Simulation summary

- a-SiO₂ functionalized with OH at 4.1 groups/nm², C atom (bonded to 2 H, N and C; C-N 1.50 Å, C-C 1.52 Å) of intact adsorbed Hf(NEtMe)4, coverage 0.69 per nm²: PBEsol ΔSCF on r2SCAN+rVV10 geometries (remark: its lab check passed, but had no case like this; one small patch, and a learned potential made the glass; the surface is metastable, as it has a lower form; at best metastable, as a reacted form is lower) core-level C 1s binding energy (from the vacuum level of the adsorbate-free surface, calibrated to one measured line) 291.42 eV
- hydroxylated monoclinic HfO2(-111), with 2.3 terminal OH and 2.3 bridging OH per nm², C atom (in C2F3O2; bonded to 2 O and C) of reacted CF3COOH (split into C2F3O2 (on Hf) and H (on O)), coverage 0.76 per nm²: PBEsol ΔSCF on r2SCAN+rVV10 geometries (remark: its lab check passed, but had no case like this; other products may be lower; less sure, as electrons probably drifted into a level that the hole pulls down) core-level C 1s binding energy (from the vacuum level of the adsorbate-free surface, calibrated to one measured line) 294.05 eV
- bare Ru(0001) surface, C atom (in C13H17HfO; bonded to H, 2 C and Hf, and to Ru of the surface; one of 2 alike) of reacted Hf(MeCp)2Me(OMe) (split into C13H17HfO (on Ru) and CH3 (on Ru)), coverage 0.63 per nm²: r2SCAN ΔSCF on r2SCAN+rVV10 geometries (remark: its lab check passed, but had no case like this; other products may be lower) core-level C 1s binding energy (from the Fermi level, calibrated to one measured line) 284.47 eV
- bare Si(100), with buckled dimers (p(2×2)), C atom (in CH3Cl2Si; bonded to 3 H and Si) of reacted SiMeCl3 (split into CH3Cl2Si (on Si) and Cl (on Si)), coverage 0.85 per nm²: r2SCAN ΔSCF on r2SCAN+rVV10 geometries (remark: its lab check passed, but had no case like this; other products may be lower) core-level C 1s binding energy (from the vacuum level of the adsorbate-free surface, calibrated to one measured line) 289.43 eV
- pristine α-Al₂O₃(0001), C atom (in C4H10Ga; bonded to 3 H and C; C-C 1.53 Å) of reacted GaEt3 (split into C4H10Ga (on Al and O) and C2H5 (on Al)), coverage 0.73 per nm²: HSE06 ΔSCF on r2SCAN+rVV10 geometries (remark: its lab check passed, but had no case like this; other products may be lower) core-level C 1s binding energy (from the vacuum level of the adsorbate-free surface, calibrated to one measured line) 290.98 eV